When polar orthorhombic Hf0.5Zr0.5O2 (S.G. 29, Pca21), 1.56% O site vacancies, uncompensated (+2% biaxially strained (111) film, disorder represented by a single Hf16Zr16O63 SQS, concerted polarization flip along the tetragonal pathway) is calculated with DFT (LDA) (remark: the same calculation in r2SCAN+rVV10 missed its lab check; real films switch at far lower fields), the E_c,int from the path's maximum slope, forward direction is 12.5 MV/cm and the intrinsic coercive field for backward switching, from the steepest slope of the energy path is 10.5 MV/cm.
When polar orthorhombic (Pca21) ZrO2 with Ca on 6.25% of the cation sites and Ta on 12.5% of the cation sites (stress-free, one quasi-random Zr26Ta4Ca2O64 cell, uniform polarization reversal through the tetragonal structure) is calculated with DFT (LDA) (remark: the same calculation in r2SCAN+rVV10 missed its lab check; real films switch at far lower fields), the E_c,int from the path's maximum slope, forward direction is 10.1 MV/cm and the intrinsic coercive field for backward switching, from the steepest slope of the energy path is 11.8 MV/cm.